Calculated properties

PBEsol on HSE06 geometries gives the Ga_Al–N_i complex in wurtzite aluminum nitride in P63mc, #186 (charge +1, spin 1, about Cs symmetry, nucleus: Al with 4 N at 1.85 to 1.90 Å, 1.9 Å from the atom with the most spin) (remark: the isotropic part lacks core polarization) a ²⁷Al isotropic hyperfine coupling constant of 23.5 MHz and a ²⁷Al dipolar hyperfine coupling b (A∥ = a_iso + 2b) of 4.27 MHz.
r²SCAN+rVV10 predicts that the initially bare anatase TiO2(001) surface at an adsorbed HBr coverage of 1.6 nm⁻² (1.28 nm² supercell) (remark: a rebuilt layer, which a real surface needn't reach; from a provisional projection; the starting surface has a lower form) has a mean ICOHP per Br–Ti bond, added Br with 1 Ti neighbours of -3.50 eV and an average covalent bond order ICOBI between Br and Ti for newly added Br bonded to 1 Ti of 0.76.
DD-PBE0 on HSE06 geometries predicts that F on N's site next to Mn on Ga's site in wurtzite GaN in P63mc (charge -1, spin 5/2, about C1 symmetry, nucleus: Ga with 4 N at 1.91 to 1.97 Å, 3.15 Å from the atom with the most spin) (remark: the isotropic part lacks core polarization) has a ⁶⁹Ga isotropic hyperfine coupling of 9.35 MHz and a dipolar hyperfine coupling T(⁶⁹Ga) (A∥ = A_iso + 2T) of 0.64 MHz.
r2SCAN predicts that an O atom (bonded to 3 In and 1 Zn; 3.78 Å from the defect) at interstitial H (charge -1; as a hydroxyl; nearest metals Zn at 2.3 Å, Zn at 2.3 Å, Zn at 2.5 Å, Zn at 2.6 Å and Zn at 2.8 Å) in amorphous oxide with a metal composition of In:Ga:Zn = 2:1:3 (remark: not checked against measurements; a learned potential made the glass; metals trap two of the electrons, and in HSE06 such forms are almost never as stable as charge +1; includes a lasting rearrangement of the glass; without the cell's charged background, about 0.2 eV higher per unit of positive charge; with the core hole its sign may differ) has an initial-state contribution to the O 1s binding energy shift from the average over O atoms in the defect-free film of -0.32 eV and a ΔEB(O 1s, initial state) with respect to the same site in the defect-free cell of -0.16 eV.
r2SCAN gives a single interstitial Ni atom in a-SiBCN:H with 8% H (net charge 0, mean of the cells) (remark: the glass is a bond-switching model; the guest binds to a flaw of the glass in some cells) a Bader charge of Ni in the initial state of the migration of 0.22 e, an initial-state total magnetic moment for migration of 0.0 μ_B, a distance between Ni and the closest neighboring atom in the initial configuration for migration of 1.95 angstrom and a strain energy of the amorphous host at the initial state of the hop of 0.70 eV.
DD-RSH-CAM gives interstitial W in MgAl2O4 spinel in Fd-3m a closest tungsten–oxygen distance, charge state +4 of 1.94 angstrom, a closest tungsten–oxygen distance, charge state +3 of 2.05 angstrom, a closest tungsten–oxygen distance, charge state +2 of 2.10 angstrom, a closest tungsten–oxygen distance, charge state 0 of 1.83 angstrom, a closest tungsten–oxygen distance, charge state -1 of 1.90 angstrom and a closest tungsten–oxygen distance, charge state -2 of 2.01 angstrom.
r²SCAN+rVV10 predicts that initially bare Si(111), with adatoms and rest atoms (2×2), after adsorbing 5.9 HCl per nm² (1.53 nm² cell) (remark: a rebuilt layer, which a real surface needn't reach) has a mean Bader charge of added Cl bonded to 1 Si of -0.76 e and an average Cl-Si distance for added Cl with 1 bonded Si neighbors of 2.048 angstrom.
r²SCAN ΔSCF predicts that an Al atom (bonded to 3 O at 1.72 to 1.77 Å and 1 C at 1.89 Å; bonded to the added C; 2.8 Å into the amorphous Al2O3 from the electrode's outer plane) at C on O's site (0.9 Å outside the electrode's outer plane) in a stack of amorphous Al2O3 between Mo(110) electrodes with 6.2 more O per nm² (remark: atoms' shifts narrowly missed their lab check; one small model of the interface; the stack has a lower, rebuilt form; includes a wider rearrangement of the stack; atoms move off their sites; the oxide's binding energies are probably too high) has a Fermi-level-referenced Al 2p binding energy (calibrated with one measured line) of 73.56 eV.
TASK gives interstitial iron near the Si(001)/SiO2 interface (model 2) (1.5 Å into Si from interface 1, 4 O bond(s) at q = +2, 6 Si bond(s) at q = -2) (remark: one site in one model; includes a wider rearrangement of the stack; the defect moves or rebonds away from this site; a charge may be bound only by the small cell) an Et − Ev (+1/0), Si of 0.04 eV.
RPBE gives diffusion of the Si vacancy along the coincidence interface of Si-terminated CoSi2(111) with Ti(0001) (matched at 7:12 surface cells, rotated by 10.9°, Ti strained by -2.2% and -2.2%) (remark: the same calculation in r2SCAN missed its lab check; an idealized interface; metastable, as the host can rebuild around the defect; not relaxed in its magnetic state; the interface was relaxed in a higher electronic state) a segregation energy referenced to the identical defect in bulk CoSi2 (negative values favor segregation) of -0.49 eV.
r2SCAN predicts that an O atom (bonded to 3 Ga; 2.94 Å from the defect) at interstitial H (charge -1; as a hydroxyl; nearest metals Zn at 2.2 Å, Zn at 2.4 Å, Ga at 2.5 Å, Ga at 3.0 Å and Ga at 3.0 Å) in a-GaZnO (Ga:Zn = 1:1) (remark: such values missed their lab check; a learned potential made the glass; metals trap two of the electrons; includes a lasting rearrangement of the glass) has a ¹⁷O C_Q of 6.17 MHz and a quadrupole asymmetry parameter η of 0.26.
r²SCAN+rVV10 predicts that an unsupported 6-cation-layer (001) slab cleaved from ferroelectric o-ZrO2 (Pca21) (c as the polar axis, (1×2) cell, adsorbates: 2 OH⁻ (positive face) and 2 H⁺ (negative face), defects per 53 Å² cell: 2 Gd_Zr and 1 V_O, dopant site: outermost cation layer at the negative polar face) (remark: not checked against measurements; includes a lasting rearrangement of the host; sensitive to the arrangement of H; the k-mesh can miss a band edge; 4f levels left out) has an ionization energy at the positive polar face of 6.64 eV, an IE of the P⁻ face of 6.54 eV, a P+ surface electron affinity of 2.65 eV, an electron affinity of the negative polar surface of 2.56 eV and a calculated energy gap (counting any surface states) of 3.99 eV.
HSE06 gives the N_O–Sn_In complex in bixbyite indium oxide (lowest-energy structure taken separately for each charge) (remark: the pair may not be bound; the supercell may bias an open shell's anisotropy; its two charges lie on unlike sites or axes; not checked against measurements) an ε(+2/+1) − E_VBM at ΔV/V = -1.5% (hydrostatic) of 1.161 eV, an ε(+2/+1) − E_VBM at ΔV/V = +1.5% (hydrostatic) of 1.199 eV, a thermodynamic transition level +2/+1 above the valence band edge for -2% biaxial strain on (001), in the most stable defect orientation of 1.300 eV, a thermodynamic transition level +2/+1 above the valence band edge for +2% biaxial strain on (001), in the most stable defect orientation of 1.316 eV, a defect level E(+2/+1) − Ev in the most stable orientation, uniaxially stressed along [110] to -1% strain of 1.235 eV and a defect level E(+2/+1) − Ev in the most stable orientation, uniaxially stressed along [110] to +1% strain of 1.226 eV.
HSE06 ΔSCF on r²SCAN geometries gives an In atom (neighbours O at 2.09, 2.10, 2.15, 2.15 and 2.20 Å; nearest metal Zn at 2.99 Å; 2.35 Å from the defect) at an O vacancy (charge +2; the missing O was bonded to 4 In; nearest metals In at 2.2 Å, In at 2.3 Å, In at 2.4 Å, In at 2.8 Å and Zn at 3.2 Å) in a-InZnO (In:Zn = 1:1) (remark: not checked against measurements; a learned potential made the glass; without the cell's charged background, about 0.2 eV higher per unit of positive charge) an In 3d core-level shift (CLS) from the mean In binding energy in the pristine film of 0.34 eV.
B3LYP-D4/C-PCM predicts that the GeH2F-SiH3 + H2O2 intermediate of aqueous Ge-Si bond oxidation (cluster model of SiGe) (3 further explicit waters, etchant at 1 mol/L, multistep oxidation; at this point: with the bond whole) has a length of the Ge–Si bond to the leaving group of 2.626 angstrom.
r²SCAN+rVV10 gives a 6-atom Mo cluster on bare monoclinic WO3(001) (lowest flat-lying form) (remark: may include a change of the surface itself; an atom lies within the surface; the flat form isn't level) a d_min(Mo-Mo) in the cluster of 2.29 angstrom, a shortest distance to a surface O atom of 1.99 angstrom, a net Bader charge of the cluster of 4.10 e, a net spin magnetisation of the cluster by Hirshfeld partitioning of 1.0 μ_B and an adhesion energy from a single-point free-cluster reference at the supported geometry (positive if bound) of 12.68 eV.
r²SCAN+rVV10 on rev-vdW-DF2 geometries gives an ordered monolayer of the alkene C20H40 (C-H* + R-CH=CH2 → C-CH2CH2R*, R = octadecyl) on diamond(111), with one H on each top C atom (5.21 molecules per nm², 2 per cell) (remark: this kind of calculation missed its lab check; such changes were mostly too negative) a surface-dipole contribution to the work function change on coating (vacuum-level step, no band bending) of -0.42 eV.
rev-vdW-DF2 predicts that an ordered monolayer of the carboxylic acid C13H10O2 (R-COOH → RCOO* + ½ H2, R = biphenyl-4-yl) on bare (110)-oriented tantalum surface (4.35 molecules/nm², 2 per cell) (remark: this kind of calculation missed its lab check; a carboxylate has bent over, and binds through its carbon too) has a ML thickness (top atom of uncoated substrate to top atom of film, leaving out H) of 10.1 angstrom.
G0W0@ωB97X-D3(BJ)//ωB97X-D3(BJ) gives gaseous SnO(OH)2 (name: dihydroxooxotin) an ionisation energy of occupied level 1, counted from the highest, degenerate levels grouped of 10.5 eV.
ωB97X-D3(BJ) gives the transition state of the gas-phase ligand exchange Rh(Me-amd)(CO)2 + Al(CH3)3 → Rh(CH3)(CO)2 + Al(Me-amd)(CH3)2 (singlet path, step 1 of 2; Me-amd: N,N'-dimethylacetamidinate) an imaginary-mode wavenumber (magnitude) of 102 cm^-1 and a sum of Hirshfeld charges on the atoms of the first reactant of 0.25 e.
rev-vdW-DF2 predicts that the reaction Cu(iPr-amd)* → Cu(CH3CH(CH3)NC(CH2)NCH(CH3)CH3)* + H* on Al/Cu-terminated η2-CuAl(001) (axes b < c < a) (iPr-amd: N,N'-diisopropylacetamidinate) (remark: this method missed its lab check) has a barrier height from the adsorbed reactant to the transition state of 1.22 eV and an apparent activation barrier, referenced to the gas-phase reactant of -3.07 eV.
harmonic transition-state theory on r²SCAN+rVV10//rev-vdW-DF2 predicts that the reaction Mo((CH3)3CN)2Cl2* → Mo((CH3)3CN)Cl2* + (CH3)3CN* on Mo(110) precovered with 14.3 Zn per nm² (supercell area of 1.75 nm²) (remark: the same calculation in rev-vdW-DF2 missed its lab check on clean surfaces' barriers; the barrier may be far too high, as the top wasn't joined to the reactant; no saddle, as the path falls straight to the products; may be too fast, as any rise to the separated fragments isn't counted) has a log10 of the fraction of gas-phase collisions with the surface that lead to reaction at 300 °C of 0.0.
DD-PBE0 on HSE06 geometries predicts that the F_O–V_O complex in A-lanthanum oxide (charge -3, spin 1, on the O site with 6 La at a mean 2.73 Å and the O site with 4 La at a mean 2.39 Å, about C1 symmetry, nucleus: F with 6 La at 2.64 to 2.95 Å and 1 O at 2.98 Å, part of the defect, 2.91 Å from the atom with the most spin) (remark: the ground state is unsure) has an isotropic ¹⁹F hyperfine coupling constant of 38.3 MHz, a ¹⁹F axial hyperfine parameter (A∥ − a_iso)/2 of 4.75 MHz and a spin-up minus spin-down electron count in the atom's Voronoi cell of 0.072 electrons.
rev-vdW-DF2 gives cyclo[C(CH3)CH(SiI)CHCHCH] adsorbed on Sc/Si-terminated ScSi(010) (axes c < a < b) (remark: an adsorbate has partly split; some starts fell apart, so it may be short-lived) a shortest C-Sc distance (adsorbate C, surface Sc) of 2.34 angstrom, a shortest H-Sc distance (adsorbate H, surface Sc) of 2.20 angstrom, a shortest Si-Sc distance (adsorbate Si, surface Sc) of 3.04 angstrom, a shortest I-Sc distance (adsorbate I, surface Sc) of 2.99 angstrom, a d_max(C-C) within the adsorbate of 1.50 angstrom and a length of the C–H bond in the adsorbed state of 1.20 angstrom.